Calculated properties

crystal, space group, functional, result
trigonal Al1 Ge2 In1 Sr1, "P3m1, #156", r²SCAN, formation energy -0.41 eV/atom
trigonal Ni2 Pd1 Te6, "P-31m, #162", r²SCAN+rVV10, quadrupole coupling size (Pd) 23.9 MHz; highest NQR line (Pd) 7.17 MHz; field gradient Vzz (Te) 11.2 ×10²¹ V/m²; field gradient's asymmetry (Te) 0.47